Calculated properties

## Pt2KS3 (space group R-3m, No. 166)
DFT (r2SCAN) results
atomization energy per atom with SOC: 4.12 eV/atom